Computed values

Ti₄CoAg (space group P4/mmm)
functional: mBEEF
formation energy from the elements: -0.23 eV atom⁻¹

C₆H₆N₂OSe₂ (space group P2₁)
functional: MN12-SX
calculated direct gap E_g,dir: 2.074 eV

Co3Ag4Cu5 (space group P3m1)
functional: EAM (force field)
lowest optical phonon frequency at Γ (imaginary shown as negative): 22.21 cm-1

TiWNi₂Si₂ (space group P2₁/m)
functional: r2SCAN
unit-cell edge length a: 6.088 Å
unit cell dimension b: 3.621 Å
c-axis length: 6.931 Å
D_calc: 8.812 g/cm^3
average nearest-neighbor distance: 2.367 Å
conventional unit cell angle β: 91.20 degrees

RbSnBi (space group P6₃mc)
functional: PBEsol
formation energy from the elements: -0.27 eV atom⁻¹

Zr3Se (space group Cmcm), +3% uniaxial strain along [010]
functional: r2SCAN
volume per atom: 21.1 Å^3/atom

Zr₃HfO₈ (space group Pmm2), +3% shear strain between [100] and [010]
functional: r2SCAN
electron band mass: 0.85 m0

pyrochlore Bi₂Sn₂O₇, +2% uniaxial strain along [110]
functional: M08-SO
strong optical absorption onset E_onset at 10 μm⁻¹: 7.109 eV
reflectance (589 nm): 11.39 %
refractive index n (λ = 589 nm): 2.019
589 nm extinction coefficient: 0.000
refractive index n (λ = 193 nm): 2.539
193 nm extinction coefficient: 0.000

CsSbTe2 (space group R3m)
functional: PBEsol
G_Hill: 14.41 GPa
E_Hill: 36.87 GPa
elastic stiffness c11: 42.77 GPa
elastic stiffness c12: 17.39 GPa
elastic stiffness c13: 20.01 GPa

RuCo4NiIn2 (space group R-3m)
functional: PET-OMat-S (machine-learned potential)
lowest optical phonon frequency at Γ (imaginary shown as negative): 71.03 cm-1

trirutile-type NiTa₂O₆
functional: PBEsol
formation energy from the elements: -2.43 eV atom⁻¹

Pd₈Te (space group I4/mmm), +1.5% uniaxial strain along [110]
functional: r2SCAN
unit-cell edge length a: 8.341 Å
c-axis length: 4.049 Å
D_calc: 11.54 g/cm^3
average nearest-neighbor distance: 2.765 Å
shortest Pd nearest-neighbour distance: 2.759 Å
longest Pd–neighbour distance in the first coordination sphere: 2.865 Å

ZrTiMoN3 (space group I4mm)
functional: PBEsol
density of states within about 0.2 eV of the Fermi energy: 0.491 states/eV per atom

Co5Ni (space group Cmmm)
functional: HSEsol
calculated band gap: 0.00 eV

Na₂InGaSe₄ (space group I4̄)
functional: WC
calculated direct gap E_g,dir: 1.542 eV

InAl₅P₂As₄ (space group P3m1)
functional: PBEsol
strong optical absorption onset E_onset at 10 μm⁻¹: 2.470 eV
reflectance (589 nm): 34.20 %
refractive index n (λ = 589 nm): 3.812
589 nm extinction coefficient: 0.135
refractive index n (λ = 193 nm): 1.166
193 nm extinction coefficient: 2.629

TiVGe₄ (space group F222), +0.8% biaxial strain in the (001) plane
functional: r2SCAN
volume per atom: 15.3 Å^3/atom

Co2Nb3Ge4 (space group C2/m)
functional: LDA
magnetic moment: 0.07 Bohr magnetons per atom

Pb₄CdS₃Se₂ (space group I4/mmm)
functional: PBEsol
remark: doubtful: the gap is so narrow that the bands may be crossed or inverted
calculated band gap: 0.13 eV

CaIrAu (space group Imma)
functional: r2SCAN
D_calc: 12.29 g/cm^3
average nearest-neighbor distance: 2.843 Å
unit-cell edge length a: 5.325 Å
unit cell dimension b: 5.622 Å
c-axis length: 7.748 Å
average distance from the Au site to its 6 nearest neighbors: 2.763 Å

pyrite-type SiP₂ (space group Pa3̄)
functional: HSE06
density of states within about 0.4 eV of the Fermi energy: 0.079 states/eV per atom

Fe7InN2 (space group Fm-3m), +1.5% biaxial strain in the (001) plane, other dimensions held
functional: PBEsol
remark: doubtful
⟨σ_∥⟩ (tension positive): 4.720 GPa

Pd₄CoIr₇ (space group C2)
functional: HSE06
calculated band gap: 0.00 eV

Pb₇S₅SeTe (space group R3m)
functional: MACE-MPA-0 (machine-learned potential)
formation energy from the elements: -0.52 eV atom⁻¹